PBE0-D3(BJ) on r2SCAN+rVV10 geometries predicts that the reaction Ti-O + H2 → Ti-H + H-O of one molecule with one Ti-O bond in glassy SrTiO₃ (at one 1.8 Å bond picked as typical, with the attacked Ti bonded to 4 O, and the leaving O to 1 Ti and 4 Sr at angles of 83°, 86°, 106° and 120° to the bond) (remark: the same calculation in r2SCAN+rVV10 missed its lab check on reaction energies; a learned potential made the glass; other bonds change too; the search is unsure in glasses with a metal; reducing the cations instead may be far more favourable; the attacked bond doesn't fully break) has a reaction energy relative to the gas-phase molecule and the pristine glass (negative = exothermic) of 1.20 eV.
HSE06 on r2SCAN geometries predicts that an In atom (bonded to 6 O; 3.87 Å from the defect) at an O vacancy with one H 4.1 Å away (charge -1; as H on metal; the missing O was bonded to 2 In and 2 Zn; the metals nearest to the vacant site are Zn at 1.6 Å, In at 1.8 Å, In at 2.5 Å, In at 3.1 Å and Zn at 3.3 Å) in amorphous In-Zn oxide (In:Zn = 1:1) (remark: such values missed their lab check, which had only other elements; a learned potential made the glass; metals trap two of the electrons, and in HSE06 such forms are almost never as stable as charge +1) has a ¹¹⁵In NMR quadrupolar coupling parameter C_Q of 206 MHz.
PW6B95-D3(BJ)//ωB97X-D3(BJ) predicts that the gas-phase protolysis Ti(N(CH3)2)2Cl2 + N2H4 → Ti(N(CH3)2)(NH2NH)Cl2 + HN(CH3)2 (remark: the same calculation in ωB97M-V missed its lab check on transition metals' reaction enthalpies) has a ΔH of reaction at 298 K of -25.1 kJ mol⁻¹.
transition-state theory on RPBE with rev-vdW-DF2's prefactor gives a single aluminum atom on the clean, distorted (100) face of cubic TaN (remark: the same calculation in r2SCAN+rVV10 missed its lab check on barriers; a soft, vacancy-free slab, unlike the real crystal) a hop frequency per pathway in the second easiest direction at 25 °C of 2.1 s⁻¹, a hop frequency per pathway in the second easiest direction at 100 °C of 620 s⁻¹, a hop frequency per pathway in the second easiest direction at 250 °C of 400000 s⁻¹ and a hop frequency per pathway in the second easiest direction at 400 °C of 1.4e+07 s⁻¹.
PBEsol gives Th diffusion along the coherent interface of Ir(111) with Ru(0001) (matched at 1:1 surface cells, rotated by 0°, Ru strained by 0.5% and 0.5%) (remark: the same calculation in r2SCAN missed its lab check; an idealized interface) an excess energy of Th on a substitutional site over the most favorable Th configuration there of 0.00 eV and a relative energy of the substitutional Th–vacancy pair on Ir sites, referenced to the most stable Th state there of 0.72 eV.
HSE06 gives Si replacing Zr complexed with Ti replacing Zr in baddeleyite (ZrO₂) (charge -1, spin 1/2, about C1 symmetry, nucleus: Zr with 7 O at 2.07 to 2.25 Å, 3.37 Å from the atom with the most spin) (remark: hardly checked against measurements for such a metal; the isotropic part lacks core polarization) an axial hyperfine parameter b of ⁹¹Zr (defined by A∥ = a + 2b) of 0.23 MHz.
LAK ΔSCF on r2SCAN geometries predicts that the O atom (of those within 4 Å) whose 1s level changes most at interstitial H (charge -1) in a-GaZnO (Ga:Zn = 1:1) (remark: not checked against measurements; a learned potential made the glass; some sites aren't minima in HSE06; some sites include a lasting rearrangement of the glass; most sites probably have a lower form) has a 1σ width of the O 1s core-level shift (CLS) distribution for 34 sites of 0.44 eV.
r2SCAN+rVV10 predicts that the band of the symmetric N-H stretch of weakly hydrogen-bonded NH2 bonded to Si (one mode per cell) at the reacting site after the step N-H* + HfCl4 → N-HfCl3* + HCl on β-Si₃N₄(101̄0) covered with NH₂ (4.5 nm⁻²) and NH (4.5 nm⁻²) (1.3 nm² supercell) (remark: such values missed their lab check in r2SCAN+rVV10; the product may have lower forms) has a harmonic vibrational wavenumber ν̃ of 3430 cm⁻¹ and a harmonic wavenumber with deuterium substituted for hydrogen of 2481 cm⁻¹.
optB88-vdW//rev-vdW-DF2 predicts that OOH* on Ru(0001) at an EtCp precoverage of 1.9 nm⁻² (1.59 nm² surface supercell) (remark: the same calculation in rev-vdW-DF2 missed its lab check on clean surfaces; an adsorbed state may be short-lived) has a formation energy relative to H₂O(g) and H₂(g) of 2.53 eV.
HSE06 gives N on B's site next to a vacancy of B in h-BN (P63/mmc) (at the measured lattice, charge -2, spin 1/2, about C1 symmetry, nucleus: B with 3 N at 1.43 to 1.47 Å, 2.46 Å from the atom with the most spin) (remark: in a test radical the isotropic part was over 25% off the all-electron value) a ¹¹B isotropic HFCC of -1.99 MHz and a dipolar hyperfine coupling T of ¹¹B (A∥ = a_iso + 2T) of 0.66 MHz.
binary-encounter-Bethe (BEB) theory on G0W0 levels//ωB97X-D3(BJ) predicts that gaseous Os(OH) (name: hydroxoosmium) (remark: not checked against measurements) has a σ_max (total electron-impact ionization) of 9.53 Å² and an electron energy at the peak of the ionisation cross section of 68 eV.
rev-vdW-DF2 predicts that the band of the symmetric C-H stretch of CH2 bonded to C and O (3 modes per cell) at the reacting site after the step O-H* + Hf(OEt)4 → O-Hf(OEt)3* + EtOH on α-cristobalite SiO₂(101) surface with 4.9 single silanol groups per nm² (1.6 nm² supercell) (remark: such values missed their lab check in r2SCAN+rVV10; the product may have lower forms) has an intensity-weighted average harmonic wavenumber of 2900 cm⁻¹.